Simulation summary

According to r2SCAN+rVV10, the band of the bend of OH bonded to Si (mixed with the motion of the slab's own bonds; the 3rd highest in wavenumber of 3 such; 2 modes per cell) at the reacting site after the step O-H* + O-MoOCl3* → (O)2MoOCl2* + HCl (earlier: MoOCl4 binds at O-H and loses Cl as HCl) on amorphous SiO2 with 4.1 OH per nm² (1.5 nm² cell) (remark: not checked against measurements; one small patch, and a learned potential made the glass; the product may have lower forms) has an out-of-plane IR intensity per cell of 50 km/mol. According to rev-vdW-DF2, the band of the antisymmetric deformation of CH3 bonded to Si (mixed with the antisymmetric deformation of CH3 bonded to Ga; 2 modes per cell) at the reacting site after the step Ga(CH3)3(g) → Ga(CH3)2* + CH3* (at two bonded surface atoms (bare Si and bare Si)) on Si(110) covered with hydrogen except at the reacting site (1.3 nm² supercell) (remark: not checked against measurements; the product may have lower forms) has an out-of-plane IR intensity per cell of 1.9 km/mol. According to r2SCAN+rVV10, the band of the Si-N stretch of NH2 bonded to Si (mixed with the motion of the slab's own bonds; one mode per cell) at the reacting site before the step N-H* + B2H6 → N-B2H5* + H2 on NH2/NH-terminated β-Si3N4(0001) (6.0 NH2 nm⁻², 6.0 NH nm⁻²) (1.5 nm² supercell) (remark: not checked against measurements) has an out-of-plane IR intensity per cell of 21 km/mol. According to r2SCAN+rVV10, the band of the antisymmetric N-C stretch of CH3 bonded to N (mixed with the rock of CH3 bonded to N; the lower in wavenumber of 2 such; one mode per cell) at the reacting site after the step SiMe3* → SiMe2* + Me* (earlier: SiMe3(NMe2) dissociates at its bond to NMe2) on bare Ir(111) (1.0 nm² cell) (remark: not checked against measurements; the product may have lower forms) has an out-of-plane IR intensity per cell of 0.0 km/mol. At the DFT (PBEsol) level, the band of the antisymmetric Al-O stretch of OH bonded to two Al (mixed with the bend of OH bonded to two Al; one mode per cell) at the reacting site before the step O-H* + (O)2HfCl2* → (O)3HfCl* + HCl (earlier: HfCl4 binds at O-H and loses Cl as HCl, then the grafted group loses Cl as HCl to another O-H) on hydroxylated α-Al2O3(0001) with a bridging OH density of 15.3 nm⁻² (1.4 nm² supercell) (remark: not checked against measurements; less sure, as it couples to atoms that were held; rough, from few k-points) shows an in-plane IR intensity per cell (x + y) of 210 km/mol. According to DFT (PBEsol), the band of the symmetric C-H stretch of CH3 bonded to C (2 modes per cell) at the reacting site before the step O-AlMe(OiPr)* + H2O → O-Al(OH)(OiPr)* + CH4 (earlier: AlMe2(OiPr) monomer binds at O-H and loses Me as CH4) on amorphous InGaZnO4 with a surface OH density of 6.9 nm⁻² (1.2 nm² supercell) (remark: not checked against measurements; one small patch, and a learned potential made the glass) has an out-of-plane IR intensity per cell of 3.6 km/mol. At the DFT (PBEsol) level, the band of the W-F stretch of F bonded to W (one mode per cell) at the reacting site after the step WF6 → WF5* + F* on bare ruthenium (0001) substrate (1.0 nm² supercell) (remark: not checked against measurements; the product may have lower forms) shows an out-of-plane IR intensity per cell of 52 km/mol. At the DFT (PBEsol) level, the band of the Hf-O stretch of O bonded to Hf and Mo (mixed with the skeletal bend at Mo bonded to five O; the lower in wavenumber of 2 such; 3 modes per cell) at the reacting site after the step O-MoO2Cl* + H2O → O-MoO2(OH)* + HCl (earlier: MoO2Cl2 binds at O-H and loses Cl as HCl) on hydroxylated m-HfO2(-111) with 2.3 terminal and 2.3 bridging OH groups per nm² (1.3 nm² supercell) (remark: not checked against measurements; the product may have lower forms; less sure, as it couples to atoms that were held) shows an out-of-plane IR intensity per cell of 5.5 km/mol.